DFT results

Calculations on InGa2AlAs4 (R3m) with MS2 (remark: doubtful: it includes the strain energy of another functional's geometry) yield an energy of formation of -0.36 eV/atom. With LDA, we obtain for BiO$_{5}$V (C2/c) (under biaxial strain of +0.75% in the (001) plane) a volume of 15.4 Å³/atom. With HSE06, we obtain for VNb4 (R-3m) (on the lattice of VMo4) a density of states within about 0.2 eV of the Fermi level of 1.177 states/eV per atom. With HSE06, we obtain for Cu$_{2}$MgSe$_{3}$SnTe (Cm) a mean electron mass of 0.13 m_e. Calculations on HfN$_{4}$Ti$_{2}$Zr (P3m1) (fixed HfTi$_{2}$MoN$_{4}$ cell) with PBEsol yield a phonon-limited resistivity at 300 K of 17.8 μΩ cm. Calculations on Mg$_{2}$PdPtSi$_{4}$Sr$_{2}$ (C222) with PET-OMat-S (machine-learned potential) yield a volume of 19.8 Å³/atom. With HSE06, we obtain for Al$_{3}$CN$_{2}$Ti$_{6}$ (C2/m) a bulk modulus of 161 GPa. With HSE06, we obtain for normal spinel Mg$_{2}$O$_{4}$Ti a theoretical band gap of 6.26 eV.